Calculated properties

Within TASK, FrScO2 (francium scandium oxide) [#122] is found to have a reciprocal of the direction-averaged inverse hole effective mass of 1.770 m_0.

ZrHf2SSe5 [P3m1] was studied in r²SCAN+rVV10, where its reciprocal of the direction-averaged inverse hole effective mass equals 0.285 m_0.